Simulation summary

| formula | symmetry | theory | magnetic moment [μB per atom] |
|---|---|---|---|
| FeCo₄Pt₆Mn | Pmm2, #25 | HSEsol | 1.51 |